Computed values

The (100) surface of CaSn3 (space group Pm-3m) (ending in CaSn over 2 Sn) was studied in DFT (r2SCAN), where its workfunction equals 2.9 eV.